Computed values

amorphous InGaZnO4 (cooled at 3 K/ps), O atom (bonded to 1 In, 1 Ga and 1 Zn at 1.89 to 2.16 Å), defect-free, quenched sample 8; r2SCAN meta-GGA (remark: such values missed their lab check; a learned potential made the glass; the sign means little, as η is near 1); quadrupole coupling C_Q of ¹⁷O 4.06 MHz; field-gradient asymmetry η 0.95
amorphous Al2O3 with 7.2 OH per nm², HfCl4 adsorbed on a full inhibitor layer of ethanol (bound by EtOH + OH* → C2H5O* + H2O; 5.4 per nm²), less one molecule per cell,, 1.11 nm² cell, gas at 10 Pa; transition-state theory on rev-vdW-DF2//r2SCAN+rVV10 (remark: not checked against measurements; one patch of a glass that a learned potential made; the slab has a lower form; with estimated vibrations); log10 of the equilibrium fractional coverage by the intact molecule, ignoring reactions (250 °C) -1.5